First-principles data

When the (110) surface of Heusler Ni2MnSn [Fm-3m] (8.4 Å film) is calculated with r2SCAN (remark: doubtful: it includes the strain energy of another functional's geometry), the surface energy per unit area is 1.3 J m-2.
We ran WC on K2AgAuTe2 [P-6m2] and found that its calculated bandgap energy is 0.0 eV.
We ran LDA on the Ir3Pt (11-20) surface [R-3m] (thickness t = 5.5 Å) and found that its DOS near EF (about ±0.2 eV) is 1.621 states/eV per atom.
We ran PBEsol on a neutral missing Ga atom (v_Ga) (next to 4 As) in Ga8P3As3Sb2 [Amm2] (32-atom simulation cell, with respect to the elemental phases) (remark: doubtful) and found that its formation energy E_f is 2.8 eV.
When a neutral missing In atom (v_In) (next to 1 N) in In3Ga3N4As2 [Cm] (36-atom simulation cell, with respect to the elemental phases) is calculated with r2SCAN+SOC (remark: doubtful: it includes the strain energy of another functional's geometry), the formation energy E_f is 0.3 eV.
When Pt8CoAuZn6 [Cmmm] is calculated with r2SCAN, the mean interatomic distance between cobalt and its 12 nearest neighbouring atoms is 2.753 Å.
We ran PBEsol on LaPd2Sn2 [C2/m] and found that its volume is 23 Å^3/atom.
When an As-on-Te substitution (As_Te) (site 1 of 5) in CdHgZn3Te5 [R3m] (site fraction 1/20) is calculated with r2SCAN, the lattice constant a is 4.407 Å, the c is 54.86 Å, the doped-site bond distance d_avg, averaged over the 4 nearest neighbours is 2.433 Å and the change in cell volume per atom is -1.418 %.